First-principles data

| Crystal | Space group | System | Theory | d(Zn–O) of the most stretched bond at tensile strain ε = 20.3% [Å] | d(Zn–O) of the most stretched bond at tensile strain ε = 20.6% [Å] |
|---|---|---|---|---|---|
| ZnO | P63mc | wurtzite structure, in tension along [2-1-13], other stresses relaxed | r2SCAN meta-GGA | 2.079 | 2.075 |